Relaxed structures from a DFT study of Ti on Al's site at the perfect basal screw dislocation in AlN (P63mc)

They can include metastable forms and reference structures, such as a clean host or a free molecule. Learned potentials proposed many of the starting structures, and made any amorphous part.

The defect in the perfect supercell (Al287N288Ti, charge -1, net moment 2 μB), relaxed in r2SCAN:
576
Lattice="16.144 -14.9349 0 16.144 14.9349 0 0 0 12.4276" pbc="T T T"
N 17.939 -12.961 0
Al 14.35 -12.461 0
N 14.344 -10.557 0
N 19.749 -10.554 0
Al 12.554 -9.973 0
Al 17.938 -10.011 0
N 12.551 -8.072 0
N 17.938 -8.088 0
N 23.324 -8.071 0
Al 8.965 -7.483 0
Al 14.348 -7.489 0
Al 19.73 -7.499 0
N 8.968 -5.584 0
N 14.348 -5.586 0
N 19.731 -5.592 0
N 25.115 -5.584 0
Al 7.172 -4.991 0
Al 12.555 -4.997 0
Al 17.938 -5.005 0
Al 23.321 -4.997 0
N 7.178 -3.093 0
N 12.557 -3.097 0
N 17.938 -3.102 0
N 23.317 -3.097 0
N 28.695 -3.093 0
Al 3.636 -2.495 0
Al 8.97 -2.503 0
Al 14.351 -2.511 0
Al 19.731 -2.513 0
Al 25.111 -2.506 0
N 3.825 -0.652 0
N 8.983 -0.604 0
N 14.354 -0.61 0
N 19.73 -0.611 0
N 25.105 -0.606 0
N 30.486 -0.599 0
Al 7.183 -0.017 0
Al 12.56 -0.019 0
Al 17.937 -0.022 0
Al 23.314 -0.018 0
Al 28.696 -0.014 0
N 7.185 1.886 0
N 12.561 1.882 0
N 17.937 1.878 0
N 23.313 1.882 0
N 28.691 1.888 0
Al 3.575 2.458 0
Al 8.974 2.472 0
Al 14.353 2.471 0
Al 19.73 2.47 0
Al 25.108 2.473 0
N 8.976 4.374 0
N 14.354 4.371 0
N 19.73 4.368 0
N 25.108 4.372 0
Al 7.18 4.962 0
Al 12.56 4.96 0
Al 17.938 4.962 0
Al 23.315 4.961 0
N 12.558 6.858 0
N 17.937 6.859 0
N 23.317 6.858 0
Al 14.351 7.449 0
Al 8.972 7.451 0
Al 19.727 7.461 0
N 14.347 9.341 0
N 19.726 9.361 0
Al 12.559 9.944 0
Al 17.938 9.987 0
N 17.939 11.91 0
Al 14.354 12.435 0
Al 17.047 -12.476 1.539
Al 17.043 7.46 1.55
N 17.044 9.36 1.548
N 15.231 -13.04 1.559
N 11.653 -10.559 1.553
N 17.031 -10.553 1.566
Al 15.246 -9.977 1.555
Al 20.632 -9.977 1.552
N 9.861 -8.073 1.554
N 15.242 -8.072 1.554
N 20.633 -8.072 1.556
Al 11.656 -7.484 1.553
Al 17.041 -7.499 1.55
Al 22.424 -7.487 1.554
N 6.281 -5.589 1.553
N 11.657 -5.584 1.554
N 17.04 -5.592 1.553
N 22.424 -5.585 1.553
Al 9.864 -4.994 1.554
Al 15.247 -5.003 1.553
Al 20.628 -5.003 1.552
Al 26.012 -4.994 1.553
N 4.499 -3.112 1.569
N 9.868 -3.095 1.554
N 15.248 -3.1 1.553
N 20.628 -3.1 1.553
N 26.006 -3.095 1.554
Al 6.283 -2.498 1.559
Al 11.661 -2.507 1.553
Al 17.041 -2.513 1.553
Al 22.421 -2.51 1.553
Al 27.802 -2.503 1.554
N 6.329 -0.603 1.578
N 11.667 -0.607 1.554
N 17.042 -0.612 1.553
N 22.418 -0.609 1.553
N 27.792 -0.603 1.554
Al 4.532 -0.006 1.562
Al 9.872 -0.016 1.555
Al 15.249 -0.021 1.553
Al 20.625 -0.021 1.553
Al 26.003 -0.016 1.553
Al 31.359 -0.006 1.584
N 4.501 1.895 1.561
N 9.873 1.884 1.554
N 15.249 1.879 1.553
N 20.625 1.879 1.553
N 26.002 1.885 1.554
Al 6.286 2.477 1.554
Al 11.664 2.472 1.554
Al 17.042 2.47 1.553
Al 22.418 2.471 1.553
Al 27.799 2.475 1.553
N 6.289 4.378 1.555
N 11.665 4.371 1.554
N 17.042 4.368 1.553
N 22.418 4.37 1.553
Al 9.871 4.962 1.553
Al 15.25 4.963 1.553
Al 20.625 4.963 1.552
Al 26.005 4.962 1.553
N 9.87 6.862 1.553
N 15.25 6.861 1.554
N 20.626 6.861 1.551
Al 11.663 7.452 1.553
Al 22.42 7.45 1.553
N 11.661 9.35 1.553
Al 15.242 9.938 1.553
Al 20.63 9.939 1.559
N 15.226 11.823 1.556
Al 17.017 12.439 1.592
N 0.781 -0.652 1.744
N 17.939 -13.039 3.118
Al 14.344 -12.458 3.109
N 14.341 -10.556 3.111
N 19.734 -10.556 3.108
Al 12.551 -9.973 3.108
Al 17.936 -9.977 3.106
N 12.551 -8.071 3.107
N 17.939 -8.071 3.109
N 23.324 -8.071 3.108
Al 8.965 -7.483 3.107
Al 14.348 -7.487 3.106
Al 19.733 -7.489 3.107
N 8.968 -5.585 3.107
N 14.348 -5.585 3.107
N 19.732 -5.586 3.107
N 25.115 -5.584 3.107
Al 7.174 -4.993 3.107
Al 12.555 -4.997 3.107
Al 17.937 -5.003 3.105
Al 23.32 -4.997 3.107
N 7.183 -3.097 3.112
N 12.558 -3.096 3.107
N 17.937 -3.101 3.106
N 23.317 -3.096 3.107
N 28.691 -3.097 3.109
Al 3.586 -2.499 3.102
Al 8.972 -2.504 3.109
Al 14.352 -2.51 3.106
Al 19.731 -2.512 3.106
Al 25.111 -2.506 3.107
N 3.592 -0.598 3.106
N 8.989 -0.605 3.114
N 14.354 -0.61 3.107
N 19.73 -0.611 3.106
N 25.105 -0.606 3.107
N 30.447 -0.603 3.13
Al 1.781 -0.005 3.14
Al 7.198 -0.01 3.119
Al 12.561 -0.019 3.107
Al 17.937 -0.022 3.106
Al 23.314 -0.018 3.106
Al 28.677 -0.011 3.115
N 7.188 1.891 3.112
N 12.562 1.882 3.107
N 17.937 1.879 3.106
N 23.313 1.882 3.107
N 28.687 1.89 3.11
Al 3.587 2.474 3.103
Al 8.977 2.476 3.108
Al 14.354 2.471 3.106
Al 19.73 2.47 3.106
Al 25.107 2.473 3.107
N 8.977 4.376 3.108
N 14.354 4.37 3.106
N 19.73 4.37 3.106
N 25.107 4.373 3.107
Al 7.18 4.963 3.108
Al 12.56 4.962 3.107
Al 17.937 4.962 3.106
Al 23.315 4.961 3.107
N 12.559 6.86 3.107
N 17.936 6.86 3.105
N 23.316 6.86 3.108
Al 19.731 7.449 3.108
Al 8.973 7.451 3.107
Al 14.353 7.451 3.108
N 14.349 9.345 3.11
N 19.734 9.341 3.11
Al 12.558 9.942 3.107
Al 17.941 9.939 3.111
N 17.946 11.822 3.122
Al 14.343 12.438 3.107
N 15.242 -13.047 4.662
Al 17.039 -12.456 4.66
N 11.651 -10.559 4.662
N 17.037 -10.554 4.664
Al 15.244 -9.973 4.661
Al 20.63 -9.973 4.659
N 9.861 -8.072 4.661
N 15.244 -8.071 4.661
N 20.632 -8.071 4.661
Al 11.656 -7.484 4.66
Al 17.041 -7.488 4.66
Al 22.424 -7.485 4.66
N 6.277 -5.585 4.661
N 11.658 -5.584 4.661
N 17.04 -5.585 4.66
N 22.423 -5.584 4.66
Al 9.864 -4.995 4.661
Al 15.246 -4.999 4.66
Al 20.628 -4.999 4.66
Al 26.011 -4.994 4.66
N 4.488 -3.092 4.662
N 9.87 -3.096 4.662
N 15.248 -3.098 4.66
N 20.627 -3.098 4.66
N 26.005 -3.096 4.661
Al 6.279 -2.502 4.66
Al 11.662 -2.507 4.661
Al 17.041 -2.512 4.66
Al 22.42 -2.509 4.66
Al 27.799 -2.503 4.661
N 0.894 -0.602 4.694
N 6.287 -0.602 4.663
N 11.669 -0.607 4.662
N 17.043 -0.611 4.66
N 22.417 -0.608 4.659
N 27.783 -0.604 4.667
Al 4.488 -0.012 4.659
Al 9.877 -0.015 4.664
Al 15.25 -0.021 4.66
Al 20.625 -0.021 4.659
Al 25.998 -0.015 4.663
Al 31.388 -0.017 4.66
N 4.491 1.89 4.662
N 9.875 1.886 4.662
N 15.25 1.88 4.66
N 20.625 1.88 4.66
N 26 1.885 4.661
Al 6.282 2.476 4.66
Al 11.666 2.473 4.661
Al 17.042 2.47 4.66
Al 22.418 2.471 4.66
Al 27.796 2.476 4.662
N 6.283 4.377 4.661
N 11.665 4.372 4.661
N 17.042 4.368 4.66
N 22.419 4.37 4.66
Al 9.871 4.963 4.661
Al 15.249 4.96 4.66
Al 20.626 4.96 4.66
Al 26.004 4.963 4.661
N 9.87 6.863 4.661
N 15.248 6.857 4.661
N 20.627 6.856 4.661
Al 11.663 7.452 4.66
Al 17.041 7.45 4.661
Al 22.419 7.452 4.66
N 17.039 9.344 4.662
N 11.66 9.35 4.661
Al 15.249 9.945 4.66
Al 20.627 9.946 4.66
N 15.246 11.843 4.66
Al 17.044 12.439 4.663
N 17.94 -13.038 6.214
Al 14.347 -12.463 6.214
N 14.344 -10.559 6.214
N 19.734 -10.556 6.214
Al 12.552 -9.973 6.214
Al 17.938 -9.973 6.214
N 12.553 -8.071 6.214
N 17.939 -8.07 6.214
N 23.323 -8.071 6.214
Al 8.964 -7.483 6.214
Al 14.348 -7.485 6.214
Al 19.733 -7.487 6.214
N 8.967 -5.584 6.214
N 14.349 -5.584 6.214
N 19.732 -5.585 6.214
N 25.113 -5.584 6.214
Al 7.173 -4.992 6.214
Al 12.556 -4.997 6.214
Al 17.937 -5 6.214
Al 23.32 -4.997 6.214
N 7.179 -3.093 6.214
N 12.559 -3.097 6.214
N 17.938 -3.098 6.214
N 23.315 -3.097 6.214
N 28.697 -3.093 6.214
Al 3.587 -2.5 6.214
Al 8.971 -2.504 6.214
Al 14.352 -2.51 6.214
Al 19.731 -2.511 6.214
Al 25.109 -2.506 6.214
N 3.594 -0.6 6.214
N 8.977 -0.604 6.214
N 14.356 -0.609 6.214
N 19.73 -0.61 6.214
N 25.099 -0.606 6.214
N 30.482 -0.602 6.213
Al 1.797 -0.005 6.213
Al 7.18 -0.013 6.214
Al 12.564 -0.018 6.214
Al 17.937 -0.021 6.214
Al 23.311 -0.018 6.214
Al 28.693 -0.015 6.214
N 7.183 1.888 6.214
N 12.563 1.882 6.214
N 17.937 1.879 6.214
N 23.311 1.882 6.214
N 28.692 1.887 6.214
Al 3.59 2.477 6.214
Al 8.974 2.475 6.214
Al 14.355 2.47 6.214
Al 19.73 2.469 6.214
Al 25.105 2.474 6.214
N 8.975 4.375 6.214
N 14.354 4.369 6.214
N 19.73 4.367 6.214
N 25.106 4.374 6.214
Al 7.179 4.963 6.214
Al 12.561 4.962 6.214
Al 17.938 4.96 6.214
Al 23.314 4.962 6.214
N 12.56 6.861 6.214
N 17.938 6.856 6.214
N 23.315 6.861 6.214
Al 8.972 7.451 6.214
Al 14.353 7.453 6.214
Al 19.731 7.452 6.214
N 19.732 9.348 6.214
N 14.351 9.351 6.214
Al 12.558 9.943 6.214
Al 17.938 9.943 6.214
N 17.94 11.836 6.214
Al 14.35 12.437 6.214
N 0.894 -0.602 7.732
N 15.242 -13.047 7.766
Al 17.039 -12.456 7.767
N 11.651 -10.559 7.766
N 17.037 -10.554 7.763
Al 15.244 -9.973 7.766
Al 20.63 -9.973 7.768
N 9.861 -8.072 7.767
N 15.244 -8.071 7.767
N 20.632 -8.071 7.766
Al 11.656 -7.484 7.767
Al 17.041 -7.488 7.768
Al 22.424 -7.485 7.767
N 6.277 -5.585 7.767
N 11.658 -5.584 7.767
N 17.04 -5.585 7.767
N 22.423 -5.584 7.767
Al 9.864 -4.995 7.767
Al 15.246 -4.999 7.768
Al 20.628 -4.999 7.768
Al 26.011 -4.994 7.767
N 4.488 -3.092 7.766
N 9.87 -3.096 7.766
N 15.248 -3.098 7.767
N 20.627 -3.098 7.767
N 26.005 -3.096 7.766
Al 6.279 -2.502 7.768
Al 11.662 -2.507 7.767
Al 17.041 -2.512 7.768
Al 22.42 -2.509 7.768
Al 27.799 -2.503 7.766
N 6.287 -0.602 7.764
N 11.669 -0.607 7.765
N 17.043 -0.611 7.768
N 22.417 -0.608 7.768
N 27.783 -0.604 7.761
Al 4.488 -0.012 7.769
Al 9.877 -0.015 7.764
Al 15.25 -0.021 7.768
Al 20.625 -0.021 7.768
Al 25.997 -0.015 7.764
Al 31.388 -0.017 7.767
N 4.491 1.89 7.766
N 9.875 1.885 7.765
N 15.25 1.88 7.768
N 20.625 1.88 7.768
N 26 1.885 7.766
Al 6.282 2.476 7.767
Al 11.666 2.473 7.766
Al 17.042 2.47 7.768
Al 22.418 2.471 7.768
Al 27.796 2.476 7.766
N 6.283 4.377 7.766
N 11.665 4.372 7.767
N 17.042 4.368 7.768
N 22.419 4.37 7.767
Al 9.871 4.963 7.766
Al 15.249 4.96 7.767
Al 20.626 4.96 7.767
Al 26.004 4.963 7.767
N 9.87 6.863 7.767
N 15.248 6.857 7.766
N 20.627 6.856 7.766
Al 11.663 7.452 7.767
Al 17.041 7.45 7.767
Al 22.419 7.452 7.767
N 17.039 9.344 7.765
N 11.66 9.35 7.766
Al 15.249 9.945 7.768
Al 20.627 9.946 7.767
N 15.246 11.843 7.767
Al 17.044 12.439 7.764
N 17.939 -13.04 9.309
Al 14.344 -12.458 9.319
N 14.341 -10.556 9.316
N 19.734 -10.556 9.319
Al 12.551 -9.973 9.32
Al 17.936 -9.977 9.321
N 12.551 -8.071 9.32
N 17.939 -8.072 9.318
N 23.324 -8.071 9.319
Al 8.965 -7.483 9.321
Al 14.348 -7.487 9.321
Al 19.733 -7.489 9.321
N 8.969 -5.585 9.32
N 14.348 -5.585 9.32
N 19.732 -5.586 9.32
N 25.114 -5.584 9.321
Al 7.174 -4.993 9.32
Al 12.555 -4.997 9.321
Al 17.937 -5.003 9.322
Al 23.32 -4.997 9.321
N 7.183 -3.097 9.316
N 12.558 -3.096 9.321
N 17.937 -3.101 9.321
N 23.317 -3.096 9.321
N 28.691 -3.097 9.318
Al 3.585 -2.499 9.326
Al 8.972 -2.504 9.319
Al 14.352 -2.51 9.321
Al 19.731 -2.512 9.322
Al 25.111 -2.506 9.32
N 3.591 -0.598 9.321
N 8.989 -0.605 9.313
N 14.354 -0.61 9.321
N 19.73 -0.611 9.321
N 25.105 -0.606 9.321
N 30.446 -0.603 9.296
Al 1.78 -0.005 9.287
Al 7.198 -0.01 9.309
Al 12.561 -0.019 9.32
Al 17.937 -0.022 9.321
Al 23.314 -0.018 9.321
Al 28.677 -0.011 9.312
N 7.188 1.891 9.316
N 12.562 1.882 9.32
N 17.937 1.879 9.321
N 23.313 1.882 9.321
N 28.687 1.89 9.318
Al 3.587 2.474 9.325
Al 8.977 2.476 9.319
Al 14.354 2.471 9.321
Al 19.73 2.47 9.321
Al 25.107 2.473 9.321
N 8.977 4.376 9.319
N 14.354 4.37 9.321
N 19.73 4.37 9.321
N 25.107 4.373 9.321
Al 7.18 4.963 9.32
Al 12.56 4.962 9.321
Al 17.937 4.962 9.322
Al 23.315 4.961 9.32
N 12.559 6.86 9.321
N 17.936 6.86 9.323
N 23.316 6.86 9.32
Al 19.731 7.449 9.32
Al 8.973 7.451 9.32
Al 14.353 7.451 9.319
N 14.349 9.345 9.318
N 19.733 9.341 9.317
Al 12.558 9.942 9.32
Al 17.941 9.939 9.316
N 17.946 11.822 9.305
Al 14.343 12.438 9.32
N 0.778 -0.652 10.68
Al 31.359 -0.006 10.842
Al 17.017 12.44 10.835
N 15.231 -13.04 10.868
Al 17.047 -12.476 10.888
N 11.653 -10.559 10.874
N 17.031 -10.553 10.861
Al 15.245 -9.977 10.872
Al 20.633 -9.977 10.876
N 9.861 -8.073 10.874
N 15.242 -8.072 10.873
N 20.633 -8.072 10.872
Al 11.656 -7.484 10.874
Al 17.041 -7.499 10.877
Al 22.424 -7.487 10.874
N 6.281 -5.589 10.874
N 11.657 -5.584 10.874
N 17.04 -5.592 10.875
N 22.424 -5.585 10.874
Al 9.864 -4.994 10.874
Al 15.247 -5.003 10.874
Al 20.628 -5.003 10.875
Al 26.012 -4.994 10.874
N 4.499 -3.113 10.858
N 9.868 -3.095 10.874
N 15.248 -3.1 10.874
N 20.628 -3.1 10.875
N 26.006 -3.095 10.874
Al 6.283 -2.498 10.869
Al 11.661 -2.507 10.874
Al 17.041 -2.513 10.875
Al 22.421 -2.51 10.874
Al 27.802 -2.503 10.874
N 6.329 -0.603 10.85
N 11.667 -0.607 10.874
N 17.042 -0.612 10.874
N 22.418 -0.609 10.874
N 27.792 -0.603 10.874
Al 4.533 -0.006 10.866
Al 9.872 -0.016 10.873
Al 15.249 -0.021 10.874
Al 20.625 -0.021 10.874
Al 26.003 -0.016 10.875
N 4.501 1.895 10.866
N 9.873 1.884 10.873
N 15.249 1.879 10.874
N 20.625 1.879 10.874
N 26.002 1.885 10.874
Al 6.285 2.477 10.873
Al 11.664 2.472 10.874
Al 17.042 2.47 10.874
Al 22.418 2.471 10.874
Al 27.799 2.475 10.874
N 6.289 4.378 10.872
N 11.665 4.371 10.874
N 17.042 4.368 10.875
N 22.418 4.37 10.874
Al 9.871 4.962 10.874
Al 15.25 4.963 10.874
Al 20.625 4.963 10.875
Al 26.005 4.962 10.874
N 9.87 6.862 10.874
N 15.25 6.861 10.874
N 20.626 6.861 10.876
Al 11.663 7.452 10.874
Al 17.043 7.461 10.877
Al 22.42 7.45 10.875
N 11.661 9.35 10.874
N 17.044 9.36 10.879
Al 15.242 9.938 10.875
Al 20.63 9.939 10.869
N 15.226 11.822 10.872
Ti 1.799 -0.245 12.426
